Computed values

When a surface Ir atom (bonded to 9 Ir, and to N of the adsorbate; 0.3 Å above the adsorbate-free surface's top heavy atom) beside reacted NF3 (split into FN (on Ir) and 2 × F (on Ir)) on clean Ir(111) (adsorbate coverage of 0.98 per nm²) is calculated with r2SCAN+rVV10 (remark: other products may be lower), the shortest bond length Ir-Ir is 2.73 Å, the longest bond length Ir-Ir is 2.89 Å and the bond length Ir-N (to the adsorbate) is 1.79 Å.